Simulation summary

Compound & Symmetry & Functional & V/N [Å³/atom] \\
\hline
Ca₂GeS₄ & Fddd, No. 70 & HSE06 & 25 \\